Simulation summary

crystal & space group & case & functional & remark & result \\
\hline
Mo & Im-3m & substitutional Os solute on the Mo site at a coherent (112) twin boundary & PBEsol on r2SCAN geometries & not checked against measurements & segregation energy at the site closest to the fault plane (negative = bound) -0.380 eV; minimum segregation energy among sites near the fault, negative if attractive -0.397 eV \\
O vacancy near the amorphous HfO2/amorphous Al2O3 interface & - & 1.7 Å from interface 2 in a-HfO2, coordinated by 1 Al and 2 Hf, E_F at the a-HfO2 VBM, chemical potential referenced to O2 molecules & DFT (r2SCAN) & one site in one model; includes a wider rearrangement of the stack; the carrier is trapped on other atoms nearby; not converged with the cell's size; not checked against measurements & E^f (q = +1) 2.74 eV \\
V_N near the Al2O3/Al0.25Ga0.75N(0001) interface & - & 4.0 Å into Al0.25Ga0.75N from interface 1, Ga face (0001) of Al0.25Ga0.75N against Al2O3, site bonded to 2 Al + 2 Ga & hybrid DFT (HSE06) & one site in one model & net spin magnetic moment in charge state +2 1 μ_B; d_min(Al-Ga) across the vacancy, q = +2 3.51 angstrom; largest Hirshfeld-projected spin on any one atom, an Ga atom, charge state +2 0.18 μ_B \\
BI⁺ + O dissociation pathway of isolated BOI⁺ & - & - & ωB97M-V//ωB97X-D3(BJ) & not checked against measurements & dissociation energy (T = 0 K) 6.89 eV \\
baddeleyite (ZrO2) & - & complex of a Cl-on-O substitution and interstitial H (Cl_O–H_i), ground-state configuration in each charge state & DD-r2SCAN & not checked against measurements & relaxation volume for q = +2, E_F at the VBM 1.5 Å³; relaxation volume for q = +2, E_F at the CBM 2.1 Å³; gradient of formation energy against tensile biaxial strain, (001) plane, charge +2, p-type limit (E_F at VBM) -235 meV/%; strain sensitivity of the charged-state formation energy at the VBM, q = +2, uniaxial tensile stress along [100], signed per unit tensile strain 65 meV/% \\
amorphous Ga-Zn oxide (Ga:Zn = 1:1) & - & O atom (bonded to 2 Ga and 1 Zn; 3.46 Å from the defect) at interstitial H (charge -1; as a hydroxyl; nearest metals Ga at 2.3 Å, Zn at 2.5 Å, Zn at 2.8 Å, Zn at 2.9 Å and Zn at 3.0 Å) & DFT (r2SCAN) & not checked against measurements; a learned potential made the glass; metals trap two of the electrons, and in HSE06 such forms are almost never as stable as charge +1; includes a lasting rearrangement of the glass; without the cell's charged background, about 0.2 eV higher per unit of positive charge; with the core hole its sign may differ & initial-state O 1s core-level shift (CLS) from the mean O binding energy in the defect-free film -0.33 eV; initial-state O 1s core-level binding energy shift relative to the same atom in the defect-free structure 0.42 eV \\
gas-phase reaction Si(NMe2)3(O2CH) → SiH(NMe2)3 + CO2 & - & - & PBE0-D3(BJ) & not checked against measurements & enthalpy of activation at 298 K (one step) 211.3 kJ/mol; one-step entropy change on activation at 298 K and 1 bar -12 J/(mol K) \\
clean Rh(111) & - & O atom (bonded to C and Si, and to Rh of the surface; one of 3 alike) of intact adsorbed Si(OEt)4, surface coverage 1.01 nm⁻² & r2SCAN on r2SCAN+rVV10 geometries & - & ground-state Bader charge of O -1.37 e; spread of the O 1s initial-state shifts across like atoms (highest minus lowest) 0.07 eV \\